DFT results

TiWC in P31m
functional: PET-OMAD-S (machine-learned potential)
c44: 138.8 GPa
polycrystalline Poisson's ratio ν (Hill average): 0.279
longitudinal sound velocity v_l (polycrystalline): 6.185 km/s
shear sound speed (polycrystalline): 3.425 km/s
Debye temperature from elastic constants: 491.3 K

Ba2MgS2Cl2 in I4/mmm
functional: PET-OMat-S+D3(BJ) (machine-learned potential)
c44: 11.21 GPa
polycrystalline Poisson's ratio ν (Hill average): 0.297
longitudinal sound velocity v_l (polycrystalline): 4.201 km/s
shear sound speed (polycrystalline): 2.257 km/s
Debye temperature from elastic constants: 248.8 K

Ta4W2Mo3 in P-3m1
functional: PET-MAD-S 1.6 (machine-learned potential)
c44: 74.36 GPa
polycrystalline Poisson's ratio ν (Hill average): 0.316
longitudinal sound velocity v_l (polycrystalline): 4.266 km/s
shear sound speed (polycrystalline): 2.212 km/s
Debye temperature from elastic constants: 288.4 K

ordered LuSc0.5In0.5N2 in P4/mmm
functional: DFT-PBEsol
c44: 135.6 GPa
polycrystalline Poisson's ratio ν (Hill average): 0.210
longitudinal sound velocity v_l (polycrystalline): 6.256 km/s
shear sound speed (polycrystalline): 3.791 km/s
Debye temperature from elastic constants: 536.4 K

Ti2AgCu in P4mm
functional: PET-MAD-S 1.6 (machine-learned potential)
c44: 86.85 GPa
polycrystalline Poisson's ratio ν (Hill average): 0.303
longitudinal sound velocity v_l (polycrystalline): 5.151 km/s
shear sound speed (polycrystalline): 2.736 km/s
Debye temperature from elastic constants: 364.4 K

Ga5P2As2Sb in R3m
functional: PET-OMAD-S (machine-learned potential)
c44: 31.72 GPa
polycrystalline Poisson's ratio ν (Hill average): 0.267
Vickers hardness (empirical model): 5.413 GPa
longitudinal sound velocity v_l (polycrystalline): 4.755 km/s
shear sound speed (polycrystalline): 2.679 km/s
Debye temperature from elastic constants: 313.5 K

MoV in Pm-3m
functional: DFT-PBEsol
c44: 54.19 GPa
polycrystalline Poisson's ratio ν (Hill average): 0.358
longitudinal sound velocity v_l (polycrystalline): 6.307 km/s
shear sound speed (polycrystalline): 2.967 km/s
Debye temperature from elastic constants: 412.3 K

BaCdCu in P-6m2
functional: PET-OMat-S (machine-learned potential)
c44: 10.80 GPa
polycrystalline Poisson's ratio ν (Hill average): 0.364
longitudinal sound velocity v_l (polycrystalline): 2.799 km/s
shear sound speed (polycrystalline): 1.295 km/s
Debye temperature from elastic constants: 139.4 K

Ba3Ti2O7 in I4/mmm
functional: rigid-ion Morse (force field)
c44: 42.98 GPa
polycrystalline Poisson's ratio ν (Hill average): 0.308
longitudinal sound velocity v_l (polycrystalline): 5.662 km/s
shear sound speed (polycrystalline): 2.982 km/s
Debye temperature from elastic constants: 409.2 K

MgCu2Se2 in R-3m
functional: PET-OMAD-S (machine-learned potential)
c44: 22.88 GPa
polycrystalline Poisson's ratio ν (Hill average): 0.321
longitudinal sound velocity v_l (polycrystalline): 4.367 km/s
shear sound speed (polycrystalline): 2.241 km/s
Debye temperature from elastic constants: 287.1 K

RbIrF6 (rubidium hexafluoroiridate(V)) in R-3m
functional: SevenNet-0 (machine-learned potential)
c44: 1.28 GPa
polycrystalline Poisson's ratio ν (Hill average): 0.395
longitudinal sound velocity v_l (polycrystalline): 2.018 km/s
shear sound speed (polycrystalline): 0.841 km/s
Debye temperature from elastic constants: 109.3 K

Ca3PBr3 in Pm-3m
functional: PBEsol+D3(BJ)-ATM
c44: 18.92 GPa
polycrystalline Poisson's ratio ν (Hill average): 0.236
longitudinal sound velocity v_l (polycrystalline): 4.838 km/s
shear sound speed (polycrystalline): 2.843 km/s
Debye temperature from elastic constants: 313.3 K

PtCo3Al4 in P4/mmm
functional: PET-OMat-S (machine-learned potential)
c44: 110.0 GPa
polycrystalline Poisson's ratio ν (Hill average): 0.286
longitudinal sound velocity v_l (polycrystalline): 6.061 km/s
shear sound speed (polycrystalline): 3.316 km/s
Debye temperature from elastic constants: 475.8 K

Ga2AlP2As in I-4m2
functional: GFN1-xTB (tight binding)
c44: 44.56 GPa
polycrystalline Poisson's ratio ν (Hill average): 0.271
Vickers hardness (empirical model): 5.326 GPa
longitudinal sound velocity v_l (polycrystalline): 5.480 km/s
shear sound speed (polycrystalline): 3.071 km/s
Debye temperature from elastic constants: 360.8 K

HfTaIn4 in P4/mmm
functional: MACE-MPA-0 (machine-learned potential)
c44: 23.09 GPa
polycrystalline Poisson's ratio ν (Hill average): 0.356

Gd5In in P4/mmm
functional: SevenNet-0 (machine-learned potential)
c44: 7.40 GPa
polycrystalline Poisson's ratio ν (Hill average): 0.417
longitudinal sound velocity v_l (polycrystalline): 2.445 km/s
shear sound speed (polycrystalline): 0.921 km/s
Debye temperature from elastic constants: 98.85 K